elpasolite Cs<sub>2</sub>NaYbBr<sub>6</sub> was studied in r2SCAN+rVV10, where its theoretical direct band gap equals 0.34 eV and its theoretical band gap with SOC equals 0.25 eV.
Within HSE, monoclinic Ca<sub>2</sub>CdBr<sub>6</sub> (C2/m) is found to have a theoretical direct band gap of 4.37 eV and a theoretical band gap with SOC of 4.27 eV.
MgNpCl6 (R-3) was studied in HSE, where its theoretical direct band gap equals 3.36 eV.
Within HSE, triclinic RbTaSiS<sub>5</sub> (P-1) is found to have a theoretical direct band gap of 1.57 eV, a theoretical band gap with SOC of 1.55 eV and a theoretical direct gap E<sub>g</sub>,dir with spin-orbit coupling included of 1.55 eV.
Within GW (G0W0 from r2SCAN), rock-salt PbPo is found to have a theoretical direct band gap of 0.71 eV, a renormalisation factor Z at the valence-band maximum of 0.77 and a CBM quasiparticle weight Z of 0.78.
rhombohedral CsLaZn<sub>2</sub>Br<sub>8</sub> (R-3) was studied in HSE, where its theoretical direct band gap equals 4.37 eV, its theoretical band gap with SOC equals 4.16 eV and its theoretical direct gap E<sub>g</sub>,dir with spin-orbit coupling included equals 4.33 eV.
NaTl2CrF6 (Fm-3m) was studied in HSE, where its theoretical direct band gap equals 4.73 eV and its theoretical band gap with SOC equals 4.63 eV.
AuSb2H4F16 (P-1) was studied in r2SCAN+rVV10, where its theoretical direct band gap equals 2.18 eV and its theoretical band gap with SOC equals 1.44 eV.